DFT results

ωB97X-D3(BJ) run on gaseous SeMe(iPr)⁻, doublet, in loosely held pieces, anion of: isopropyl(methyl)selenium (remark: the ion is at best metastable) finished: shortest Se-C distance = 1.964 Å
PBE0-D3(BJ) run on gaseous SeMePh finished: shortest Se-C distance (centre to ligand) = 1.901 Å, longest Se-C distance (centre to ligand) = 1.934 Å, intrinsic atomic orbital charge on the central Se = 0.21 e, Bader charge on the central Se = 0.26 e